{"compound": "BSF", "space_group": "P2₁/m", "system": "neutral vacancy on the B sublattice (V(B)), pure-element reservoirs, 24-atom supercell", "method": "SevenNet-l3i5 (machine-learned potential)", "remark": "doubtful: it includes the strain energy of another functional's geometry", "formation energy [eV]": 3.0}
{"compound": "CaMg4Sn3", "space_group": "P4/mmm", "method": "HSE06", "DOS near EF (about ±0.4 eV) [states/eV per atom]": 0.163}
{"compound": "KNa2Cu3P2", "space_group": "R-3m", "system": "neutral H interstitial, 32-atom cell", "method": "HSE06", "computed widest gap in the density of states around EF [eV]": 0.235, "computed E_LUMO − E_HOMO [eV]": 0.000}
{"compound": "NbMnRuIr", "space_group": "F-43m", "method": "r²SCAN", "lowest zone-centre optic mode frequency (negative when imaginary) [1/cm]": 179.4}
{"compound": "Ag2Zn8Ga", "space_group": "C2/m", "method": "r2SCAN+rVV10", "enthalpy of formation [eV per atom]": 0.0}
{"compound": "CsRb3F8", "space_group": "Immm", "method": "r2SCAN+SOC", "volume per atom [Å³ per atom]": 19}
{"compound": "Ti2AgAl3", "space_group": "P3m1", "system": "(11-20) surface, 7.3 Å film", "method": "PET-OMat-S (machine-learned potential)", "γ_surf [J/m2]": 1.3}
{"compound": "Pb₃Sn₂SSe₄", "space_group": "I4/mmm", "system": "neutral Se on the Pb site (Se(Pb)) (next to 6 Se), supercell size: 30 atoms", "method": "vdW-DF-cx", "computed E_LUMO − E_HOMO [eV]": 0.000}
{"compound": "Ta₃MoGa₂C₂(11-20) surface", "space_group": "P3m1", "system": "7.7 Å thin film", "method": "AM05", "remark": "doubtful: it includes the strain energy of another functional's geometry", "γ_surf [J/m2]": 2.9}
{"compound": "Co₃Si₂(0001) surface", "space_group": "P-3m1", "system": "9.3 Å thin film", "method": "r²SCAN", "remark": "doubtful: it includes the strain energy of another functional's geometry", "γ_surf [J/m2]": 2.1}
{"compound": "BaAg₂GaGe", "space_group": "P4/nmm", "method": "PBEsol", "enthalpy of formation [eV per atom]": -0.3}
{"compound": "Ni₂ZrGe₂", "space_group": "I4/mmm", "method": "PET-OMat-S (machine-learned potential)", "K0 [GPa]": 153}
{"compound": "Ca₅In", "space_group": "P4/mmm", "system": "Mg-for-In substitution (Mg(In)), on 1 of 4 sublattice sites", "method": "PET-OMat-S (machine-learned potential)", "ΔE_sub [eV]": 0.8}
{"compound": "Sc₃Ge₄", "space_group": "Cmcm", "method": "LDA", "DOS near EF (about ±0.4 eV) [states/eV per atom]": 0.377}
{"compound": "ZrSSe", "space_group": "P2/m", "system": "freestanding sheet, 2 ML", "method": "HISS", "electron effective mass [m₀]": 0.41}
{"compound": "MgPd₂As(001) surface", "space_group": "Cmcm", "system": "3.6 Å thin film", "method": "PBEsol", "DOS near EF (about ±0.2 eV) [states/eV per atom]": 0.421}
{"compound": "BaCa3Al8", "space_group": "P3m1", "system": "Ti substituting for Ca (next to 12 Al, 3 Ba and 1 Ca), 1 in 9", "method": "HSE06", "DOS near EF (about ±0.4 eV) [states/eV per atom]": 0.399, "spin polarization ratio near the Fermi energy [%]": -2.27, "net spin magnetization integrated over the cell [Bohr magnetons]": 2.104, "maximum site-projected spin moment [Bohr magnetons]": 1.729}
{"compound": "La₂SnSe₅", "space_group": "Pbam", "method": "r²SCAN", "volume per atom [Å³ per atom]": 26}
{"compound": "Ba₃Ta₂TiO₉", "space_group": "P-3m1", "system": "neutral Ti on the Ta site (Ti(Ta)), supercell size: 45 atoms", "method": "LDA", "DOS near EF (about ±0.4 eV) [states/eV per atom]": 0.242}
{"compound": "D022 Pd₃In", "system": "Sb-for-Pd substitution (Sb(Pd)) (site 2 of 2), doped with 6.67% antimony", "method": "r²SCAN", "DOS near EF (about ±0.4 eV) [states/eV per atom]": 0.376}
{"compound": "TlCu3Se2", "space_group": "C2/m", "system": "(100) surface, 13.8 Å film", "method": "PBEsol", "γ_surf [J/m2]": 0.5}
{"compound": "A15 Mo₃Ge", "system": "Zn-for-Ge substitution (Zn(Ge)), on 1 of 8 sublattice sites", "method": "r²SCAN", "a [Å]": 4.932, "average distance from the impurity site to the 12 nearest atoms [Å]": 2.753, "volumetric strain based on volume per atom [%]": -0.130}
{"compound": "WSTe", "space_group": "R3m", "system": "freestanding sheet, 2 ML", "method": "r2SCAN+D3(BJ)", "cleavage energy Ecl [J/m2]": 0.5}
{"compound": "Ru₂IrSi₃(101) surface", "space_group": "P4/mmm", "system": "11.2 Å thin film", "method": "HSEsol", "computed electronic band gap [eV]": 0.0}
{"compound": "Tl₂MnCl₂Br₄(101) surface", "space_group": "I4/mmm", "system": "11.4 Å thin film", "method": "r2SCAN+rVV10", "remark": "doubtful: it includes the strain energy of another functional's geometry", "γ_surf [J/m2]": 0.2}
{"compound": "Cs2GeBr3Cl2I", "space_group": "Cm", "method": "r²SCAN", "mass density [g/cm³]": 4.000, "average distance from each atom to its closest neighbor [Å]": 2.756, "a [Å]": 10.63, "lattice constant b [Å]": 11.01, "length of lattice vector c [Å]": 7.616, "lattice parameter β (conventional cell) [deg]": 133.7}
{"compound": "Ni₂AgSn(100) surface", "space_group": "Ama2", "system": "4.4 Å thin film", "method": "r²SCAN", "DOS near EF (about ±0.2 eV) [states/eV per atom]": 0.693}
{"compound": "Cu₄AlInS₆", "space_group": "Cm", "method": "PBEsol", "enthalpy of formation [eV per atom]": -0.5}
{"compound": "Ca2MgAg3", "space_group": "P-3m1", "method": "HSE06", "DOS near EF (about ±0.4 eV) [states/eV per atom]": 0.451}
{"compound": "ordered Ti₅Ge₁.₅Si₁.₅", "space_group": "P-62m", "system": "Al-for-Si substitution (Al(Si)), on 1 of 6 sublattice sites", "method": "PBEsol", "DOS near EF (about ±0.4 eV) [states/eV per atom]": 0.718}
{"compound": "PdBiAs", "space_group": "P213", "system": "(001) surface, 6.3 Å film", "method": "r²SCAN", "average distance from each atom to its closest neighbor [Å]": 2.541, "film thickness t from the outermost nuclear positions [Å]": 4.546, "separation of the closest pair of atoms [Å]": 2.411}
{"compound": "TiTaGe", "space_group": "I4/mmm", "system": "Zr-for-Ta substitution (Zr(Ta)), on 1 of 10 sublattice sites", "method": "r²SCAN", "ΔE_sub [eV]": 0.3}